Simulation summary

ωB97M-V//ωB97X-D3(BJ) predicts that the gas-phase dissociative ionization e⁻ + InH2(iPr) → InH2⁺ + iPr + 2 e⁻ (remark: not checked against measurements) has a 0 K thermochemical threshold energy of 8.96 eV.